Computed values

crystal	system	functional	length of the newly formed Fe-N bond in the product [Å]
α-cristobalite SiO2(101) with 4.9 single silanols per nm²	reaction O-Fe(C5H5)* + NH3 → O-Fe(NH2)* + CpH (co-reactant's ligand exchange; following O-H* + FeCp2 → O-Fe(C5H5)* + CpH; the grafted Fe is bonded to one O and one OH of the surface), 1.63 nm² cell	r2SCAN+rVV10	1.90